Simulation summary

Within HSE06-D3(BJ)//r2SCAN+rVV10, the reaction BCl3(g) → BCl2* + Cl* (dissociative adsorption; BCl2 goes to the Si rest atom and Cl to the Si adatom) at an adatom and the nearest rest atom (bare Si and bare Si) on clean Si(111)-2×2 with adatoms (cell area 1.54 nm²) (remark: r2SCAN+rVV10 missed its lab check on barriers) is found to have an activation barrier (from the adsorbed state) of 0.22 eV, a transition-state energy (relative to the separated reactants) of -1.34 eV and a reverse barrier of 0.99 eV.
Within ωB97M-V//r2SCAN+rVV10, the etch step (*O)SiF3 + HF(g) → *OH + SiF4(g) (HF breaking the last Si-O back bond, with a neighbouring group of the surface as the proton's relay; once the site has reacted with 2 HF) on α-cristobalite SiO2(101) with 4.9 single silanols per nm² (1.63 nm² cell) (remark: r2SCAN+rVV10 missed its lab check on barriers) is found to have an activation barrier (from the adsorbed state) of 1.68 eV, a transition-state energy (relative to the separated reactants) of 1.05 eV and a reverse barrier (from the adsorbed products) of 1.48 eV.